We ran r²SCAN on BaTaAsO<sub>6</sub> (space group P312, #149) and found that its EFG V<sub>zz</sub> (O) is 8.59 ×10²¹ V/m², its quadrupole asymmetry parameter for oxygen is 0.21, its magnitude of the O quadrupole coupling constant is 5.32 MHz and its highest O NQR frequency is 1.58 MHz.

When Ag<sub>9</sub>ZnAl<sub>2</sub> (space group P4/mmm, #123) is calculated with r²SCAN, the EFG V<sub>zz</sub> (Zn) is 0.36 ×10²¹ V/m², the quadrupole asymmetry parameter for zinc is 0.00, the magnitude of the Zn quadrupole coupling constant is 1.07 MHz, the highest Zn NQR frequency is 0.322 MHz, the EFG V<sub>zz</sub> (Al) is -0.05 ×10²¹ V/m² and the quadrupole asymmetry parameter for aluminum is 0.00.

We ran r²SCAN on ScZr<sub>2</sub>Zn (space group P4mm, #99) and found that its EFG V<sub>zz</sub> (Sc) is -0.35 ×10²¹ V/m², its quadrupole asymmetry parameter for scandium is 0.00, its magnitude of the Sc quadrupole coupling constant is 1.86 MHz, its highest Sc NQR frequency is 0.400 MHz, its EFG V<sub>zz</sub> (Zn) is -1.11 ×10²¹ V/m² and its quadrupole asymmetry parameter for zinc is 0.00.

When CdInNpBr6 (space group P-31c) is calculated with r2SCAN+U, the EFG V<sub>zz</sub> (Cd) is -0.062 ×10²¹ V/m², the quadrupole asymmetry parameter for cadmium is 0.00, the EFG V<sub>zz</sub> (In) is -0.40 ×10²¹ V/m², the quadrupole asymmetry parameter for indium is 0.00, the magnitude of the In quadrupole coupling constant is 7.51 MHz and the highest In NQR frequency is 1.25 MHz.

When Ra<sub>2</sub>AcTaO<sub>6</sub> (space group C2/m, #12) is calculated with r²SCAN, the EFG V<sub>zz</sub> (Ra) is -9.91 ×10²¹ V/m², the quadrupole asymmetry parameter for radium is 0.86, the EFG V<sub>zz</sub> (Ac) is -10.1 ×10²¹ V/m², the quadrupole asymmetry parameter for actinium is 0.70, the EFG V<sub>zz</sub> (Ta) is -1.29 ×10²¹ V/m² and the quadrupole asymmetry parameter for tantalum is 0.78.

We ran r²SCAN on Sc3Zr3RuTe2 (space group P-62m) and found that its EFG V<sub>zz</sub> (Sc) is -3.43 ×10²¹ V/m², its quadrupole asymmetry parameter for scandium is 0.60, its magnitude of the Sc quadrupole coupling constant is 18.3 MHz, its highest Sc NQR frequency is 3.77 MHz, its EFG V<sub>zz</sub> (Zr) is -5.81 ×10²¹ V/m² and its quadrupole asymmetry parameter for zirconium is 0.38.

We ran r2SCAN+rVV10 on C<sub>6</sub>H<sub>15</sub>SSb (space group P31c, #159) and found that its EFG V<sub>zz</sub> (Sb) is 7.23 ×10²¹ V/m², its quadrupole asymmetry parameter for antimony is 0.00, its magnitude of the Sb quadrupole coupling constant is 95.0 MHz, its highest Sb NQR frequency is 28.5 MHz, its EFG V<sub>zz</sub> (S) is 20.3 ×10²¹ V/m² and its quadrupole asymmetry parameter for sulfur is 0.00.

We ran r²SCAN on SrAg<sub>2</sub>SnF<sub>8</sub> (space group P2/m, #10) and found that its EFG V<sub>zz</sub> (Ag) is 9.23 ×10²¹ V/m², its quadrupole asymmetry parameter for silver is 0.03, its EFG V<sub>zz</sub> (Sr) is -7.68 ×10²¹ V/m², its quadrupole asymmetry parameter for strontium is 0.38, its magnitude of the Sr quadrupole coupling constant is 56.6 MHz and its highest Sr NQR frequency is 9.32 MHz.

When Cs<sub>2</sub>ZrAs<sub>2</sub>O<sub>6</sub> (space group P-3m1, #164) is calculated with r²SCAN, the EFG V<sub>zz</sub> (O) is 8.47 ×10²¹ V/m², the quadrupole asymmetry parameter for oxygen is 0.08, the magnitude of the O quadrupole coupling constant is 5.25 MHz and the highest O NQR frequency is 1.57 MHz.

When YBr3 (space group R-3) is calculated with r2SCAN+rVV10, the EFG V<sub>zz</sub> (Y) is 0.58 ×10²¹ V/m², the quadrupole asymmetry parameter for yttrium is 0.00, the EFG V<sub>zz</sub> (Br) is -9.85 ×10²¹ V/m², the quadrupole asymmetry parameter for bromine is 0.17, the magnitude of the Br quadrupole coupling constant is 73.5 MHz and the highest Br NQR frequency is 36.9 MHz.

When KNaTiS<sub>3</sub> (space group Cmcm, #63) is calculated with r2SCAN+rVV10, the EFG V<sub>zz</sub> (K) is 1.79 ×10²¹ V/m², the quadrupole asymmetry parameter for potassium is 0.88, the magnitude of the K quadrupole coupling constant is 2.61 MHz, the highest K NQR frequency is 1.46 MHz, the EFG V<sub>zz</sub> (Na) is 0.34 ×10²¹ V/m² and the quadrupole asymmetry parameter for sodium is 0.87.

We ran r²SCAN on Ti<sub>3</sub>CoAl<sub>2</sub>C (space group Fd-3m, #227) and found that its EFG V<sub>zz</sub> (C) is -0.10 ×10²¹ V/m² and its quadrupole asymmetry parameter for carbon is 0.00.